crystal; system; functional; remark; net s spin on the atom (in its PAW sphere) [electrons]; net p spin on the atom (in its PAW sphere) [electrons]; net d spin on the atom (in its PAW sphere) [electrons]
amorphous InGaZnO₄ with a low mass density of 5.53 g cm⁻³; "In atom (neighbours O at 2.11, 2.12, 2.13 and 2.26 Å; nearest metal In at 3.05 Å; 2.15 Å from the defect) with the most spin in its sphere at an O vacancy (charge +1; the missing O was bonded to 2 In and 1 Ga; nearest metals In at 1.9 Å, In at 2.2 Å, Ga at 2.9 Å, Ga at 3.2 Å and Zn at 3.2 Å)"; HSE06 on r2SCAN geometries; "a learned potential made the glass; this form is never the stable one in HSE06"; 0.094; 0.061; 0.010